[DFT-PBEsol] polar orthorhombic (Pca21) Hf0.5Zr0.5O2 with N on 3.12% of the anion sites and compensating vacancies on 1.56% of the O sites, (001) film at -2% biaxial strain, one quasi-random Hf16Zr16O61N2 cell, uniform polarization reversal with oxygen crossing the cation planes, through Pbcm (remark: not checked against measurements): energy barrier to polarisation reversal, ΔEb = 139.9 meV per formula unit, end-point energy difference of the switching path (final minus initial) at fixed dopant arrangement = 17.4 meV per formula unit, spontaneous polarisation along c, taken as half the switched charge = 66.2 μC cm⁻²
[DFT-PBEsol] Ni at a Σ = 11 (332)[1-10] symmetric tilt GB in body-centred cubic Mo, one solute atom per 0.93 nm² (remark: the same calculation in r2SCAN missed its lab check): E_seg,min (from a bulk Mo substitutional site, negative if bound) = -1.40 eV
[HSE06 on r2SCAN geometries] amorphous In-Zn-O with In:Zn = 5:1, O atom (bonded to 4 In; 3.36 Å from the defect) at an O vacancy (charge +2; the missing O was bonded to 3 In; nearest metals In at 2.3 Å, In at 2.4 Å, In at 2.4 Å, In at 3.2 Å and In at 3.5 Å) (remark: such values missed their lab check; a learned potential made the glass): NQCC C_Q for ¹⁷O = 1.92 MHz
[HSE06 ΔSCF on r2SCAN+rVV10 geometries] SiO2(101) (α-cristobalite, single SiOH: 4.9 nm⁻²), Ta atom (in Cl3H2NTa; bonded to N and 3 Cl, and to 2 O of the surface) of the adsorbed product of the step O-TaCl4* + NH3 → O-TaCl3(NH2)* + HCl (earlier: TaCl5 binds at O-H and loses Cl as HCl), coverage 0.61 per nm² (remark: not checked against measurements; the product may have lower forms; less sure for a transition metal in a compound): Ta 4f7/2 BE shift from Ta with 5 bonded Cl neighbors in TaCl5 vapor = -1.10 eV
[r2SCAN+rVV10] Ge(100)-(2×1), with one H on each dimer atom, etch step (*Ge)2(*GeH)GeCl + H2O(g) → (*Ge)2GeCl(OH) + *GeH2 (H2O breaking the Ge-Ge dimer bond), 1.28 nm² cell: change in surface-normal dipole per cell at the TS vs. the pre-reaction surface (outward positive) = 0.40 e Å, Hirshfeld charge on the reacting O atom at the transition state = -0.17 e, Hirshfeld charge on the reacting H atom at the transition state = 0.10 e, Δμz per cell (surface with adsorbed products − initial surface, z pointing out of the surface) = 0.16 e Å
[ωB97M-V//ωB97X-D3(BJ)] the gas-phase dissociation MnCp(CO)(OH2)⁺ → Mn(CO)(OH2)⁺ + Cp (remark: not checked against measurements): dissociation energy at 0 K = 3.44 eV
[r2SCAN ΔSCF] wurtzite aluminum nitride, defect pair of substitutional Zr on the Al site and substitutional Be on the Al site (ZrAl–BeAl), charge 0, atom: Be with 4 N at 1.78 to 1.92 Å, part of the defect (remark: such values missed their lab check, which had only other elements): ΔEB(Be 1s) relative to Be_Al (q = -1) = 0.63 eV
[PBEsol on rescaled r2SCAN geometries] TiTaN2 (I41/amd), F trapped at a vacancy of Ta, F next to 6 N and 2 Ta and 1 Ti, one Ti atom moved from its own site to a site of Ta, including the vacancy's formation, F taken from F2 gas, removed Ta referred to the pure element (remark: not checked against measurements; the real crystal is probably full of vacancies, unlike this ideal one): solution energy without ZPE correction = 0.70 eV, solution energy including r2SCAN zero-point energy = 0.75 eV
[harmonic transition-state theory on RPBE//rev-vdW-DF2] reaction Rh(EtCp)(cod)* → Rh(cyclo[CH2CH2CHCHCH2CHCHCH])(EtCp)* + H* on Rh(211) precovered with 1.1 (EtCp) per nm², 1.78 nm² cell, cod: 1,5-cyclooctadiene (remark: an adsorbate's ring lies on the surface, and has nearly left its metal; may be too fast, as any rise to the separated fragments isn't counted; the reactant is unbound in this method, so this means little): log10 k_fwd (s⁻¹) at 200 °C = -4.4, log10 k_fwd (s⁻¹) at 300 °C = -1.5, log10 k_fwd (s⁻¹) at 400 °C = 0.6
[PBEsol on HSE06 geometries] 4H-SiC (P63mc), vanadium (V, which isn't a vacancy) on Si's site next to interstitial H, 4H polytype, charge -2, spin 1, on the quasi-cubic site of Si, about Cs symmetry, nucleus: Si with 4 C at 1.83 to 1.93 Å and 1 H at 1.87 Å, 2.94 Å from the atom with the most spin, mean of 2 alike: spin-up minus spin-down electron count in the atom's Voronoi cell = 0.015 electrons
[DFT-r2SCAN] silicon-I, defect pair of a substitutional Al atom and a substitutional Al atom (AlSi–AlSi), net spin 1 μB at charge -1 and 0 μB at charge -2 (remark: the pair isn't bound at some charges; one charge would lose its carrier to a band): mass-weighted displacement ΔQ between charge states -1 and -2 = 1.25 amu^½ Å, maximum displacement of any atom between the q = -1 and q = -2 geometries = 0.09 Å
[PBEsol on HSE06 geometries] monoclinic zirconia (P21/c), substitutional Ni on the Zr site (NiZr), charge -2, spin 1, about C1 symmetry, nucleus: Zr with 7 O at 1.97 to 2.33 Å, 3.8 Å from the atom with the most spin (remark: not checked against measurements): quadrupolar coupling constant of ⁹¹Zr = -22.0 MHz
[DFT-r2SCAN] Al3Ni2 (P-3m1), I_i migration, at rest I takes a site of Al and pushes that atom out, at the highest saddle for diffusion in three dimensions, I next to 6 Ni and 8 Al: lower I vibrational frequency ħω normal to the jump path in a rigid host lattice = 15 meV, vibrational quantum of I for the higher of two modes orthogonal to the reaction coordinate (rigid host) = 20 meV
[rev-vdW-DF2//r2SCAN+rVV10] bare Cu2O(111), reaction ZnEt2 → ZnEt* + Et* (dissociative adsorption), 1.24 nm² cell (remark: not checked against measurements; the reference surface relaxed to a lower form): final-state energy referenced to the separated reactants = -1.16 eV, reaction energy from the separated reactants to the product, at the best site found = -1.46 eV
[TASK on r2SCAN+rVV10 geometries] IrO2/o-Hf0.5Zr0.5O2/IrO2 stack in short circuit ((001)-oriented Pca2_1 film, O-terminated (100) electrodes), 8 cation planes thick, ordered alloy, rutile IrO2 strained to fit the film, abrupt single-domain model, polarization counted from cubic fluorite, with 1 O removed for each outermost cation at its top interface, polarized away from the top interface (remark: not checked against measurements; an electrode reconstructed): out-of-plane electric field E_film (negative if opposed to the polarization P) = -5.1 MV/cm
[DFT-HSE06] zircon (ZrSiO4), defect pair of a missing O atom and a missing O atom (VO–VO), charge +1, spin 1/2, about C2v symmetry, nucleus: O with 1 Si at 1.63 Å and 2 Zr at 2.05 to 2.29 Å, 5.52 Å from the atom with the most spin, mean of 2 alike: a_iso(¹⁷O) = -5.98 MHz, ¹⁷O dipolar hyperfine coupling T (A∥ = a_iso + 2T) = -0.48 MHz, quadrupolar coupling constant χ of oxygen-17 = -3.04 MHz, EFG asymmetry parameter η = 0.69, spin-up minus spin-down electron count in the atom's Voronoi cell = 0.003 electrons, s-orbital spin population in the atom's PAW sphere = 0.001 electrons
[r2SCAN molecular dynamics] InGaZnO4, recoiling O atom, layered, Ga/Zn-ordered structure, axes b < a < c, bonded to 2 Ga and 2 Zn, 182-atom cell at 0 K, kicked along [0.08 1 0.03], 40° from pointing at a bonded neighbour, on a line that passes 0.6 Å from the O atom 3.2 Å ahead, one trajectory after a recoil of 17.2 eV (remark: may be off, as a trajectory didn't conserve energy well): displacement of the primary knock-on atom from its lattice site at 3.12 fs = 0.44 Å, displacement of the primary knock-on atom from its lattice site at 3.91 fs = 0.55 Å, displacement of the primary knock-on atom from its lattice site at 5.5 fs = 0.76 Å, displacement of the primary knock-on atom from its lattice site at 8.91 fs = 1.15 Å, displacement of the primary knock-on atom from its lattice site at 12.76 fs = 1.54 Å, displacement of the primary knock-on atom from its lattice site at 18.79 fs = 2.10 Å
[ωB97X-D3(BJ)] the gas-phase abstraction Rh(Me-amd)(CO)2 + NH2 → Rh(CH3NC(CH2)NCH3)(CO)2 + NH3, Me-amd: N,N'-dimethylacetamidinate: activation entropy at 298 K and 1 bar relative to the separated reactants on the doublet surface = -146.6 J/(mol K), zero-point energy correction to the activation enthalpy from separated reactants (doublet pathway) = -1.1 kJ mol⁻¹
[G0W0@ωB97X-D3(BJ)//ωB97X-D3(BJ)] gaseous Co(iPr-amd), name: (N,N'-diisopropylacetamidinato)cobalt (remark: not checked against measurements): binding energy of occupied level 1, counted from the highest, with levels of like energy grouped = 6.0 eV, binding energy of occupied level 2, counted from the highest, with levels of like energy grouped = 6.3 eV, binding energy of occupied level 3, counted from the highest, with levels of like energy grouped = 6.8 eV, binding energy of occupied level 4, counted from the highest, with levels of like energy grouped = 7.0 eV, binding energy of occupied level 5, counted from the highest, with levels of like energy grouped = 7.2 eV, binding energy of occupied level 6, counted from the highest, with levels of like energy grouped = 7.3 eV
[LC-ωPBE-D3(BJ)/SMD//B3LYP-D4] reaction in which H3PO4 cleaves the Ti–N bond of TiF3-NH2, a model fragment of an oxidised titanium nitride surface, in an aqueous medium, 3 further explicit waters, etchant at 1 mol/L, a path on which the metal first binds the new group (remark: this method missed its lab check; the change with temperature is unreliable; the metal has fewer neighbors than in many solids, so may react far more easily than its film; the metal may hold too few waters; ωB97M-V's barriers on metals are below measured ones): decadic logarithm of the Eyring–Polanyi rate per bond in s⁻¹ at 80 °C with etchant at 1 mol dm⁻³ = 5.3, decadic logarithm of the Eyring–Polanyi rate per bond in s⁻¹ at 160 °C with etchant at 1 mol dm⁻³ = 6.6
[DD-r2SCAN] beta-silicon nitride, defect pair of substitutional P on the Si site and substitutional Hf on the Si site (PSi–HfSi), in its lowest form at each charge (remark: not checked against measurements): lowest principal value of the force dipole tensor at defect charge q = -1, Fermi level at the top of the valence band (positive when it dilates the crystal) = 3.9 eV, second-largest principal value of the elastic dipole tensor Pij at q = -1 with the Fermi level at the valence band edge (positive sign for expansion) = 18.0 eV, P1 in the -1 charge state for EF = Ev (elastic dipole principal values ordered P1 ≥ P2 ≥ P3, positive for dilatation of the crystal) = 41.2 eV
[CCSD(T)//ωB97X-D3(BJ)] Al(C2H5)3 + CH3C(O)OH → Al(CH3C(O)O)(C2H5)2 + C2H6 (protonolysis, gas phase): reaction enthalpy ΔHr (298 K) = -235.0 kJ mol⁻¹
[DFT-r2SCAN] added Ag atom in a-Zn2SiO4, mean over cells' lowest sites (remark: not checked against measurements; a learned potential made the glass; inside a band): (2+/+) CTL above the VBM = -0.20 eV
[DFT-HSE06] ordered Mg0.125Zn0.875Se (F-43m), Cu interstitial (Cu_i), an ordered alloy: Cu–Se nearest-neighbour bond length for charge +1 = 2.44 Å